{"formula": "monoclinic In2AlGaSSe3", "sg": "No. 8", "xc": "rMS-RPBEl", "remark": "doubtful: it includes the strain energy of another functional's geometry", "mixing energy relative to In2Ga2SSe3 and In2Al2SSe3 in the Cm structure [meV per atom]": -6.410}